Calculated properties

With GGA-PBE, we obtain for CuInGeS4 (I-4) (-2.4% biaxial strain in the (001) plane) a calculated band gap of 1.05 eV.